{"compound": "orthorhombic Mg14MnCrO16", "space_group": "No. 47", "method": "r²SCAN+U and HSE06", "highest polar longitudinal optical phonon frequency [cm-1]": 712}
{"compound": "monoclinic AgSbSO2F6", "space_group": "No. 14", "method": "r2SCAN meta-GGA", "highest polar longitudinal optical phonon frequency [cm-1]": 1331}
{"compound": "Ca3UO6", "space_group": "R-3", "method": "r2SCAN meta-GGA", "highest polar longitudinal optical phonon frequency [cm-1]": 679}
{"compound": "rhombohedral Cs2KVF6", "space_group": "No. 166", "method": "r²SCAN+U and HSE06", "highest polar longitudinal optical phonon frequency [cm-1]": 554}
{"compound": "tetragonal Sr3BN3", "space_group": "No. 123", "method": "r2SCAN meta-GGA", "highest polar longitudinal optical phonon frequency [cm-1]": 1738}
{"compound": "Pd3P2Se6S2", "space_group": "P-3m1", "method": "r²SCAN and r²SCAN+rVV10", "highest polar longitudinal optical phonon frequency [cm-1]": 729}
{"compound": "tetragonal Cs3ZnBr5", "space_group": "No. 140", "method": "r²SCAN and r²SCAN+rVV10", "highest polar longitudinal optical phonon frequency [cm-1]": 231}
{"compound": "orthorhombic barium silicide", "space_group": "No. 62", "method": "r2SCAN meta-GGA", "highest polar longitudinal optical phonon frequency [cm-1]": 506}